| crystal | system | method | out-of-plane kinetic energy of the iodine atom at 23.68 fs [eV] | out-of-plane kinetic energy of the iodine atom at 51.5 fs [eV] | out-of-plane kinetic energy of the iodine atom at 87.27 fs [eV] | out-of-plane kinetic energy of the iodine atom at 131 fs [eV] | out-of-plane kinetic energy of the iodine atom at 178.69 fs [eV] |
|---|---|---|---|---|---|---|---|
| H/Si(111) (initially one H atop each surface Si) with 7.8 × 10¹⁴ cm⁻² of the H replaced by I | recoil ejection of I from the surface, 1.15 nm² slab at 0 K, outermost I with 1 bond to substrate Si, launched at 3.238 eV along the outward normal, single run | r2SCAN molecular dynamics | 2.62 | 1.78 | 1.07 | 0.76 | 0.56 |